Computed values

ωB97X-D3(BJ) predicts that gaseous IrCp(CO)(NCMe)⁻ (doublet, anion of: (acetonitrile)(carbonyl)(cyclopentadienyl)iridium) has a q<sub>Hirshfeld</sub>(Ir) of 0.02 e, a charge on the Cp moiety from Hirshfeld population analysis of -0.32 e, a Hirshfeld (stockholder) charge of bound CO of -0.27 e, a Hirshfeld group charge of the NCMe ligand of -0.43 e, a Hirshfeld N<sub>α</sub> − N<sub>β</sub> for the Ir atom of 0.09 and a Hirshfeld spin population of the cyclopentadienyl (Cp) group of 0.07.